| formula | space group | system | theory | remark | result |
|---|---|---|---|---|---|
| Lu3NbO7 | P-1, No. 2 | holes | HSE06+SOC | - | S (900 K, doping 1e+18 cm⁻³) 797 μV K⁻¹; S (900 K, doping 1e+19 cm⁻³) 599 μV K⁻¹; S (900 K, doping 1e+20 cm⁻³) 401 μV K⁻¹; S (900 K, doping 1e+21 cm⁻³) 207 μV K⁻¹ |
| Ba3Te2O9 | P6_3/mmc, No. 194 | n-type carriers | HSE06+SOC | - | S (900 K, doping 1e+18 cm⁻³) -534 μV K⁻¹; S (900 K, doping 1e+19 cm⁻³) -338 μV K⁻¹; S (900 K, doping 1e+20 cm⁻³) -155 μV K⁻¹ |
| Pb2PdCl6 | P2_1/c, No. 14 | n-type carriers | r²SCAN+SOC | The undoped crystal's own electrons and holes change the coefficient by 10 μV/K or more up to 10¹⁸ per cm³ at 900 K, and the second set's often at heavier doping and lower temperature too. Those values hang on the gap, and on giving electrons and holes the same relaxation time. r2SCAN usually makes a gap too narrow. HSE06 gives these bands a gap of 2.83 eV; The electrons are so heavy that they may hop rather than move in bands, which the calculation assumes | S (900 K, doping 1e+18 cm⁻³) -748 μV K⁻¹; S (900 K, doping 1e+19 cm⁻³) -579 μV K⁻¹; S (900 K, doping 1e+20 cm⁻³) -380 μV K⁻¹; S (900 K, doping 1e+21 cm⁻³) -174 μV K⁻¹ |
| ordered AgIn0.5Ga0.5S2 | I-4, No. 82 | n-type carriers | HSE06+SOC | - | S (900 K, doping 1e+18 cm⁻³) -423 μV K⁻¹; S (900 K, doping 1e+19 cm⁻³) -232 μV K⁻¹; S (900 K, doping 1e+20 cm⁻³) -85 μV K⁻¹ |
| Ba3SrSb2O9 | P-1, No. 2 | n-type carriers | r²SCAN+SOC | - | S (900 K, doping 1e+18 cm⁻³) -531 μV K⁻¹; S (900 K, doping 1e+19 cm⁻³) -335 μV K⁻¹; S (900 K, doping 1e+20 cm⁻³) -150 μV K⁻¹ |
| Al2GeO5 | Cmcm, No. 63 | n-type carriers | r²SCAN+SOC | - | S (900 K, doping 1e+18 cm⁻³) -540 μV K⁻¹; S (900 K, doping 1e+19 cm⁻³) -344 μV K⁻¹; S (900 K, doping 1e+20 cm⁻³) -163 μV K⁻¹ |
| Ca2Bi | I4/mmm | holes | HSE06+SOC | - | S (900 K, doping 1e+18 cm⁻³) -187 μV K⁻¹; S (900 K, doping 1e+19 cm⁻³) -142 μV K⁻¹; S (900 K, doping 1e+20 cm⁻³) 227 μV K⁻¹; S (900 K, doping 1e+21 cm⁻³) 170 μV K⁻¹ |
| rock-salt quicklime | Fm-3m, No. 225 | n-type carriers | r²SCAN+SOC | - | S (900 K, doping 1e+18 cm⁻³) -674 μV K⁻¹; S (900 K, doping 1e+19 cm⁻³) -476 μV K⁻¹; S (900 K, doping 1e+20 cm⁻³) -281 μV K⁻¹; S (900 K, doping 1e+21 cm⁻³) -111 μV K⁻¹ |
| MgS2 | Pa-3, No. 205 | holes | r²SCAN+SOC | - | S (900 K, doping 1e+18 cm⁻³) 768 μV K⁻¹; S (900 K, doping 1e+19 cm⁻³) 570 μV K⁻¹; S (900 K, doping 1e+20 cm⁻³) 372 μV K⁻¹; S (900 K, doping 1e+21 cm⁻³) 178 μV K⁻¹ |
| cubic nickel diarsenide | - | holes | r²SCAN+SOC | The undoped crystal's own electrons and holes change the coefficient by 10 μV/K or more up to 10²¹ per cm³ at 300 K, up to 10²¹ at 600 K and up to 10²¹ at 900 K, and the second set's often at heavier doping and lower temperature too. Those values hang on the overlap, and on giving electrons and holes the same relaxation time. r2SCAN can close a real gap. HSE06 gives these bands no gap | S (900 K, doping 1e+18 cm⁻³) 40 μV K⁻¹; S (900 K, doping 1e+19 cm⁻³) 40 μV K⁻¹; S (900 K, doping 1e+20 cm⁻³) 42 μV K⁻¹; S (900 K, doping 1e+21 cm⁻³) 53 μV K⁻¹ |
| MgAlON | Pca2_1, No. 29 | n-type carriers | r²SCAN+SOC | - | S (900 K, doping 1e+18 cm⁻³) -497 μV K⁻¹; S (900 K, doping 1e+19 cm⁻³) -301 μV K⁻¹; S (900 K, doping 1e+20 cm⁻³) -128 μV K⁻¹ |
| Ba2PtO3 | Immm, No. 71 | holes | r²SCAN+SOC | The undoped crystal's own electrons and holes change the coefficient by 10 μV/K or more up to 10¹⁸ per cm³ at 300 K, up to 10²⁰ at 600 K and up to 10²⁰ at 900 K, and the second set's often at heavier doping and lower temperature too. Those values, of which some even have their sign reversed, hang on the gap, and on giving electrons and holes the same relaxation time. r2SCAN usually makes a gap too narrow. HSE06 gives these bands a gap of 1.71 eV | S (900 K, doping 1e+18 cm⁻³) -227 μV K⁻¹; S (900 K, doping 1e+19 cm⁻³) -204 μV K⁻¹; S (900 K, doping 1e+20 cm⁻³) 79 μV K⁻¹; S (900 K, doping 1e+21 cm⁻³) 167 μV K⁻¹ |